DFT results

When AgAlCl$_4$ (space group I$\bar{4}$) is calculated with r²SCAN+rVV10, the volume is 26.6 Å³/atom. We ran r²SCAN on TiMnGe (space group P$\bar{6}$2m) (no spin) and found that its formation energy is -0.40 eV/atom. We ran r²SCAN on ScPtCu (space group Pmma) and found that its density is 10.19 g/cm³, its energy above competing phases is 49 meV/atom, its cohesive energy is 5.36 eV/atom and its states at Fermi level is 0.52 per eV per atom. When Mn$_3$VF$_8$ (space group P2) is calculated with r²SCAN+U, the density is 3.97 g/cm³ and the energy above competing phases is 5 meV/atom.